Simulation summary

With r2SCAN meta-GGA, we obtain for a (10-10)-oriented surface of CsIBr₂ (cesium dibromoiodate(I)) (R-3m, No. 166) (11.1 Å film) a CBM depth below vacuum of 4.0 eV.
With r2SCAN-L, we obtain for Ga replacing Al (next to 6 Al and 8 Ru) in Ru₃AuAl₄ (Pmmm, No. 47) (1 in 16) an electronic DOS in a window of about ±0.4 eV centered on the Fermi energy of 0.262 states/eV per atom.
Calculations on a (101)-oriented surface of RhNi₂Al₃ (P4/mmm, No. 123) (13.8 Å film) with r2SCAN+rVV10 yield an electronic DOS in a window of about ±0.2 eV centered on the Fermi energy of 0.425 states/eV per atom.
Calculations on a (110) slab of Hf₄C₃N (about 11 Å thick ({100} on the underlying cubic axes)) with r2SCAN meta-GGA yield a workfunction of 3.3 eV.
Calculations on a (110)-oriented surface of RbTlS (C2/m, No. 12) (12.6 Å film) with GGA-PBEsol yield a VBM depth below vacuum of 3.7 eV.
Calculations on a (110)-oriented surface of Sc₄ZrRu₅ (P4/mmm, No. 123) (9.0 Å film) with PET-OMAD-S (machine-learned potential) yield a surface energy of 2.1 J/m^2.
With optPBE-vdW, we obtain for the (110) surface of MnFeAl2 (Fm-3m) (4.1 Å film) a theoretical VBM–CBM gap of 0.0 eV.
With PET-MAD-S 1.6 (machine-learned potential), we obtain for ScPdAuAg (I-4m2, No. 119) (remark: doubtful: it relaxed to a cell whose proportions differ from the given one's by over 8%) a formation enthalpy of -0.6 eV atom⁻¹.
With HSE06 hybrid DFT, we obtain for the neutral Ag vacancy (14-fold site) in Mg₄Ag₃Ge (R-3m, No. 166) (32-atom cell, from the pure elements) (remark: doubtful: it includes the strain energy of another functional's geometry) an E_f of 0.4 eV.
With r2SCAN+rVV10, we obtain for Ru replacing Fe (site 2 of 4) in MnFe₄Pt₄Ni (P4mm, No. 99) (12.5% Ru) (remark: not the ground state) an electronic DOS in a window of about ±0.4 eV centered on the Fermi energy of 0.644 states/eV per atom, a spin polarization ratio near the Fermi energy of -32.69 %, a net μ_spin per cell of 34.2 μB and a largest on-site spin moment of 3.845 μB.
With GGA-PBEsol, we obtain for a neutral Se-on-S antisite (site 3 of 5) in CdZn5S5Se (Cm) (36-atom cell, from the pure elements) an E_f of 0.3 eV.
With r2SCAN meta-GGA, we obtain for Sn replacing In (site 3 of 4) in In₃AsSb₂ (P-4m2, No. 115) (1 in 12) an a-axis length of 4.565 Å, a c-axis length of 19.18 Å, an avg. dopant–NN distance (4 neighbors) of 2.792 Å and a relative change in mean atomic volume of 1.071 %.
Calculations on S substituting for Br in CsTlBr2 (R-3m) (1 in 14) with HSE06 hybrid DFT (remark: doubtful: it includes the strain energy of another functional's geometry) yield an energy of substitution of 3.0 eV.
Calculations on In replacing Ag in Ba₃Pd₇Ag₂ (C2/m, No. 12) (1 in 6) with HSE06 hybrid DFT yield an energy of substitution of -0.8 eV.
Calculations on CsInBiH (P3m1, No. 156) with MVS yield a m_e* of 0.09 m_0.
Calculations on C replacing O (3-fold site) in MgRh₂BiO₆ (R3, No. 146) (1 in 24) with HSE06 hybrid DFT (remark: doubtful: the cells may differ in a second way, such as a distortion that only some of them made, so their differences needn't come from the stated change) yield an electronic DOS in a window of about ±0.4 eV centered on the Fermi energy of 0.090 states/eV per atom.
Calculations on a neutral Co-on-Ti antisite (site 1 of 3) in Ti5Co6Ni (C2/m) (24-atom cell) with r2SCAN meta-GGA yield an average outward relaxation of the first-neighbor shell around the defect of -0.041 Å and a max. displacement of host atoms of 0.097 Å.
Calculations on the neutral Hf vacancy (site 1 of 3) in Hf₃S₄Te₂ (P3m1, No. 156) (36-atom cell, from the pure elements) with rVV10 (remark: doubtful: the cell, or its vacuum, may be too small for this result) yield an E_f of 4.2 eV.
With PBEsol+SOC, we obtain for S replacing O (next to 3 Ni) in Ni₃Zn₂O₈ (C2/m, No. 12) (12.5% S) (remark: doubtful: the moment doesn't fit the electron count, so bands are partly filled on this k-mesh) a net μ_spin per cell of 0.864 μB, a largest on-site spin moment of 0.459 μB and a maximum absolute site-resolved orbital moment m_orb of 0.051 μB.
With r2SCAN meta-GGA, we obtain for the (001) surface of LiVSi2O6 (C2/c) (9.9 Å film) a VBM depth below vacuum of 5.4 eV.
With HISS+SOC, we obtain for a (110)-oriented surface of ordered Mg₀.₅Cd₀.₅S (Pmc2₁, No. 26) (14.1 Å film) a theoretical E_g (direct) of 3.696 eV.
Calculations on MgRuNiGa (F-43m, No. 216) with r2SCAN meta-GGA yield a formation enthalpy of -0.3 eV atom⁻¹.
Calculations on a (10-10)-oriented surface of Hf₃Au₂CuAl₃ (P-62m, No. 189) (17.5 Å film) with GGA-PBEsol yield an electronic DOS in a window of about ±0.2 eV centered on the Fermi energy of 0.548 states/eV per atom.
Calculations on the (100) surface of CrRh3 (I4/mmm) (3.7 Å film) with r2SCAN meta-GGA (remark: doubtful) yield an electronic DOS in a window of about ±0.2 eV centered on the Fermi energy of 1.163 states/eV per atom, a spin polarization ratio near the Fermi energy of 64.61 % and a largest on-site spin moment of 2.718 μB.